According to LDA, 3R-MoSe2 (No. 160) ((0001)-plane biaxial strain: +0.5%) has an energy relative to the unstrained cell of 0.677 meV/atom and a mean in-plane stress, positive in tension of 1.103 GPa.